Simulation summary

In experiments on Nb (cubic, Im-3m), the density is 8.57 g/cm³ (298 K). Calculations on hexagonal close-packed Nb with LDA yield a density of 8.809 g/cm³, a mean distance to the nearest neighbour of 2.799 Å, a lattice constant a of 2.799 Å, a lattice constant c of 5.164 Å and a mean distance from the Nb site to its 12 nearest neighbours of 2.922 Å. Calculations on K5AuPAs (space group P63mc) with LDA yield a volume of 30.8 Å³ per atom. Calculations on ordered Hf0.5Zr0.5O2 (space group P21/c) with PBE (remark: doubtful: it includes the strain energy of another functional's geometry) yield an energy relative to the I41/a structure of -9.73 meV/atom. Experimentally, GeS2 (amorphous) has a shear modulus of 6.06 GPa (glass, listed for glass transition range) and a Young's modulus of 20 GPa. With PBE+D3(BJ), we obtain for GeS2 (space group P42/nmc) a shear modulus (Hill average) of 18.39 GPa, a Young's modulus (Hill average) of 46.66 GPa and an energy relative to the I-42d structure of 21.20 meV/atom. With MACE-MPA-0 (machine-learned potential), we obtain for Mg2TiGeO6 (space group R3) ((10-10) in-plane biaxial strain of -1.6%) a volume of 10.1 Å³ per atom. Calculations on barium indium nitride (Ba6In5N) (space group R-3c) ((11-20) in-plane biaxial strain of -2.4%) with PET-OMat-S (machine-learned potential) yield an energy relative to the unstrained cell of 6.242 meV/atom and a mean in-plane stress, positive in tension of -1.181 GPa. Calculations on delta-MoN (space group P63mc) (uniaxial strain ε = -4.5% along [0001]) with r2SCAN yield an energy relative to the unstrained cell of 37.39 meV/atom and a uniaxial stress, positive in tension of -24.51 GPa. Calculations on B2NP (space group R3m) with PBE+D2 yield a calculated smallest direct gap of 1.370 eV.